DFT results

With r2SCAN+rVV10, we obtain for triclinic H₂Se₄O₉ in P1 a magnetization M of 0.00 μB per atom. Calculations on Mn2SiO4 in Fd-3m with r2SCAN+U yield an enthalpy of formation of -2.46 eV atom⁻¹. Experiment gives Mn2SiO4 (Pnma) a formation enthalpy of -2.5622 eV/atom (298 K).